First-principles data

We ran r2SCAN on an In atom (with a share of the trapped electrons; neighbours O at 2.10, 2.13 and 2.14 Å; nearest metal In at 2.79 Å; 2.74 Å from the defect) at interstitial H (charge -1; as a hydroxyl; nearest metals Zn at 2.4 Å, Ga at 2.5 Å, Ga at 2.5 Å, In at 2.7 Å and Zn at 3.2 Å) in amorphous InGaZnO4 (a-InGaZnO4) (remark: such values missed their lab check, which had only other elements; a learned potential made the glass; metals trap two of the electrons, and in HSE06 such forms are almost never as stable as charge +1; includes a lasting rearrangement of the glass; the sign means little, as η is near 1) and found that its quadrupole coupling C_Q of ¹¹⁵In is -215 MHz and its field-gradient asymmetry η is 0.90.